1. HfVO4 (Pmn21): PBE+U maximum atom-resolved spin moment 1.027 μB
2. GaAlO3 (R3c), +1.5% biaxial strain in the (0001) plane: PBEsol E_strained − E_unstrained 6.138 meV atom⁻¹, average in-plane normal stress (+ tensile, − compressive) 7.395 GPa
3. CdSiMoO6 (P312, #149): PET-OMat-S+D3(BJ) (machine-learned potential) lowest ω_opt(Γ) (< 0 if imaginary) 94.67 1/cm
4. cubic SrTaO3: MACE-MPA-0 (machine-learned potential) volume per atom 13.4 A^3/atom